Computed values

## the first transition state in the aqueous cleavage of the Cd-Te bond of Cd(OH)(H2O)2-TeH (a cluster model of CdTe) by HBr, 3 further explicit waters, etchant at 1 mol/L, its parts already together, a path on which the metal first binds the new group; at this point: Cd-Br forms
B3LYP-D4/C-PCM results
cadmium–tellurium separation along the bond to the leaving group: 2.716 Å
magnitude of the imaginary vibrational frequency: 34 cm⁻¹
forming Cd–Br bond distance: 3.718 Å
∠(forming bond, bond to LG): 95 °